Simulation summary

Within DFT (r2SCAN), Bi₃PS₃(010) surface (space group P2₁/m) (slab thickness = 4.1 Å) (remark: doubtful: it includes the strain energy of another functional's geometry) is found to have an E_surf of 0.23 J m-2. Ni₂AlSi₃ (space group C222₁) was studied in DFT (r2SCAN), where its cell volume per atom equals 12.9 Å³ per atom. Within DFT-PBEsol, a slab cut parallel to the (100) plane of BaInP (thickness ≈ 8 Å, indices referred to the ordered cell) (remark: doubtful) is found to have a density of states within about 0.2 eV of the Fermi energy of 0.349 states/eV per atom. Within TASK, Sn substituting for Al (site 1 of 3) in InGa4Al3As8 (space group Pm) (1 in 6) is found to have a computed width of the largest electronic gap close to E_F of 1.357 eV and a computed E_gap (HOMO-LUMO) of 0.000 eV. A neutral molybdenum antisite on the niobium site (next to 4 Mo and 4 Nb) in Nb₂VMo (space group F4̄3m) (32-atom supercell, referenced to the pure elements) was studied in DFT (r2SCAN), where its defect formation energy equals -0.29 eV. ZnSiO₃(010) surface (space group Pnc2) (slab thickness = 7.2 Å) was studied in GW (G0W0@PBEsol), where its computed lowest direct band-gap energy E_dir equals 5.471 eV. Within HISS, Sc2NiIn2Sn4 (space group Cmmm) is found to have a computed band-gap energy of 0.00 eV. Within hybrid DFT (HSE06), the (11-20) surface of MgCdS2 (space group R3m) (10.2 Å film) is found to have an E_surf of 0.50 J m-2. Within PET-OMat-S (machine-learned potential), WCr₅ (space group P1̄) is found to have a G_VRH of 114.6 GPa, a Young's modulus E in the Hill approximation of 294.0 GPa, an isotropic Poisson ratio (VRH) of 0.283, an aggregate compressional wave velocity V_P of 6.186 km/s, a polycrystalline transverse sound velocity of 3.404 km/s and a θ_D from the mean sound velocity of 487.7 K. Within DFT (r2SCAN), CaZn₂Sn₂(100) surface (space group I4/mmm) (slab thickness = 9.0 Å) is found to have a ⟨d_NN⟩ of 2.735 Å, a geometric slab thickness excluding atomic radii of 6.956 Å and a closest atom–atom distance of 2.403 Å. PdAuAgIn (space group I4̄m2) was studied in hybrid DFT (HSE06) (remark: doubtful: it includes the strain energy of another functional's geometry), where its ΔE_f equals -0.35 eV/atom. Within PET-OMAD-S (machine-learned potential), a sodium dopant on a silicon site in Zr₂Si (space group I4/mcm) (1/8 substitution) is found to have a substitution energy of 5.00 eV.